DFT results

RhKCs$_{2}$F$_{6}$ (No. 225) by r2SCAN+rVV10 -> cell volume per atom 18.1 Å³ per atom